Relaxed structures from a DFT study of these cases:
- Pd in place of one Al atom in the top plane of the Al-terminated γ-TiAl(110) surface; indices of the four-atom cell
- Pd in place of one Al atom 2.7 Å below the Al-terminated γ-TiAl(110) surface; indices of the four-atom cell
- Pd in place of one Al atom 5.5 Å below the Al-terminated γ-TiAl(110) surface; indices of the four-atom cell

They can include metastable forms, forms that only their symmetry keeps from distorting, and reference structures, such as a clean host or a free molecule. Many lattices were held, and may come from another functional. Learned potentials proposed many of the starting structures, and made any amorphous part.

A slab (29 Al, 1 Pd and 24 Ti atoms), relaxed in rev-vdW-DF2 with the first 18 atoms held:
54
Lattice="8.5959 0 0 -2.7507 7.9604 0 0 0 24.7" pbc="T T F"
Al 4.298 0 5.5
Al -0.459 1.327 5.5
Al 3.381 2.654 5.5
Al -1.375 3.98 5.5
Al 2.464 5.307 5.5
Al -2.292 6.634 5.5
Ti 1.92 0.663 6.904
Ti 5.759 1.99 6.904
Ti 1.003 3.317 6.904
Ti 4.842 4.644 6.904
Ti 0.086 5.97 6.904
Ti 3.925 7.297 6.904
Al 4.298 0 8.307
Al -0.459 1.327 8.307
Al 3.381 2.654 8.307
Al -1.375 3.98 8.307
Al 2.464 5.307 8.307
Al -2.292 6.634 8.307
Ti 1.921 0.665 9.73
Ti 5.758 1.989 9.73
Ti 1.005 3.317 9.731
Ti 4.842 4.643 9.732
Ti 0.087 5.971 9.732
Ti 3.923 7.297 9.731
Al 4.299 0 11.12
Al -0.459 1.327 11.114
Al 3.38 2.654 11.12
Al -1.375 3.982 11.116
Al 2.464 5.307 11.12
Al 6.303 6.632 11.116
Ti 1.909 0.659 12.498
Ti 5.77 1.996 12.498
Ti 0.997 3.317 12.515
Ti 4.838 4.643 12.511
Ti 0.09 5.973 12.511
Ti 3.931 7.298 12.515
Al 4.294 0.008 13.902
Al -0.459 1.328 13.93
Al 3.384 2.648 13.902
Al 7.215 3.977 13.926
Al 2.464 5.308 13.917
Al -2.287 6.639 13.926
Ti 1.947 0.679 15.345
Ti 5.732 1.978 15.345
Ti 0.978 3.313 15.346
Ti 4.876 4.66 15.336
Ti 0.051 5.956 15.336
Ti 3.949 7.304 15.346
Pd 2.464 5.308 16.494
Al -0.459 1.328 16.655
Al 3.36 2.731 16.658
Al -1.368 3.978 16.668
Al 6.295 6.638 16.668
Al 1.568 7.887 16.658

A slab (29 Al, 1 Pd and 24 Ti atoms), relaxed in rev-vdW-DF2 with the first 18 atoms held:
54
Lattice="8.5959 0 0 -2.7507 7.9604 0 0 0 24.7" pbc="T T F"
Al 4.298 0 5.5
Al -0.459 1.327 5.5
Al 3.381 2.654 5.5
Al -1.375 3.98 5.5
Al 2.464 5.307 5.5
Al -2.292 6.634 5.5
Ti 1.92 0.663 6.904
Ti 5.759 1.99 6.904
Ti 1.003 3.317 6.904
Ti 4.842 4.644 6.904
Ti 0.086 5.97 6.904
Ti 3.925 7.297 6.904
Al 4.298 0 8.307
Al -0.459 1.327 8.307
Al 3.381 2.654 8.307
Al -1.375 3.98 8.307
Al 2.464 5.307 8.307
Al -2.292 6.634 8.307
Ti 1.926 0.668 9.736
Ti 5.745 1.988 9.731
Ti 1.016 3.32 9.731
Ti 4.835 4.64 9.736
Ti 0.088 5.971 9.726
Ti 3.923 7.298 9.726
Al 4.298 0.001 11.114
Al 8.134 1.325 11.108
Al -1.374 3.985 11.107
Al 2.462 5.309 11.114
Al -2.294 6.635 11.113
Al 3.38 2.655 11.173
Ti 1.9 0.656 12.501
Ti 5.791 1.999 12.495
Ti 0.969 3.313 12.496
Ti 4.86 4.655 12.501
Ti 0.101 5.981 12.507
Ti 3.908 7.291 12.507
Al 4.276 0.068 13.917
Al -0.455 1.325 13.923
Pd 3.38 2.656 13.868
Al 7.214 3.987 13.922
Al 2.484 5.244 13.918
Al -2.294 6.636 13.924
Ti 0.107 5.984 15.341
Ti 3.902 7.291 15.342
Ti 1.889 0.657 15.354
Ti 5.789 2.008 15.35
Ti 0.969 3.306 15.35
Ti 4.871 4.657 15.355
Al 3.378 2.657 16.58
Al 4.293 0.019 16.655
Al 8.127 1.322 16.673
Al -1.367 3.993 16.673
Al 2.466 5.295 16.655
Al -2.294 6.638 16.663

A slab (29 Al, 1 Pd and 24 Ti atoms), relaxed in rev-vdW-DF2 with the first 18 atoms held:
54
Lattice="8.5959 0 0 -2.7507 7.9604 0 0 0 24.7" pbc="T T F"
Al 4.298 0 5.5
Al -0.459 1.327 5.5
Al 3.381 2.654 5.5
Al -1.375 3.98 5.5
Al 2.464 5.307 5.5
Al -2.292 6.634 5.5
Ti 1.92 0.663 6.904
Ti 5.759 1.99 6.904
Ti 1.003 3.317 6.904
Ti 4.842 4.644 6.904
Ti 0.086 5.97 6.904
Ti 3.925 7.297 6.904
Al 4.298 0 8.307
Al -0.459 1.327 8.307
Al 3.381 2.654 8.307
Al -1.375 3.98 8.307
Al 2.464 5.307 8.307
Al -2.292 6.634 8.307
Ti 1.906 0.657 9.721
Ti 5.787 1.996 9.72
Ti 0.974 3.312 9.72
Ti 4.855 4.652 9.721
Ti 0.105 5.979 9.733
Ti 3.906 7.29 9.733
Al 4.277 0.066 11.112
Al -0.453 1.325 11.108
Pd 3.38 2.657 11.103
Al 7.211 3.989 11.108
Al 2.482 5.246 11.112
Al -2.294 6.637 11.108
Ti 1.9 0.657 12.492
Ti 5.792 2.001 12.496
Ti 0.965 3.317 12.497
Ti 4.857 4.661 12.493
Ti 0.1 5.983 12.491
Ti 3.906 7.295 12.492
Al 3.377 2.661 13.843
Al 4.296 0.006 13.916
Al 8.133 1.331 13.919
Al -1.377 3.992 13.919
Al 2.459 5.317 13.915
Al -2.295 6.641 13.914
Ti 1.92 0.678 15.325
Ti 5.742 1.997 15.332
Ti 1.012 3.33 15.332
Ti 4.834 4.649 15.325
Ti 0.081 5.978 15.343
Ti 3.923 7.309 15.342
Al 4.292 0.011 16.648
Al -0.464 1.341 16.647
Al 3.377 2.664 16.634
Al -1.379 3.987 16.647
Al 2.462 5.318 16.647
Al -2.297 6.644 16.649
